crystal & space group & functional & λ⟨ω²⟩ (r2SCAN, with any SOC correction) [meV²] & r2SCAN logarithmically averaged phonon energy ħω_log, with the spin-orbit coupling correction if any [meV] \\
\hline
Y$_{2}$PtIn$_{8}$ & P4/mmm & Eliashberg theory (on r2SCAN's linear response, with PBEsol's spin-orbit correction) & 65 & 10.3 \\